DFT results

Q: What does HSE06 give for a substitutional Si impurity at the Al site in Ni5Al2Ge [C2/m] (1 of 8 replaced)?
A: The substitutional energy is 0.1 eV.

Q: What does r2SCAN+SOC give for a substitutional P impurity at the Te site (next to 1 Cu and 2 Pd) in PdCuTe4 [P2/m] (1 of 32 replaced) (remark: doubtful: it includes the strain energy of another functional's geometry)?
A: The substitutional energy is 0.6 eV.

Task: estimate the PBEsol result for a substitutional Sb impurity at the As site in BaZrAs2O8 [P-3] (1 of 6 replaced).
Answer: substitutional energy 1.1 eV

Q: What does r2SCAN give for a substitutional Cl impurity at the O site in Sr5Bi2O2 [P4/mmm] (1 of 8 replaced)?
A: The substitutional energy is 2.1 eV.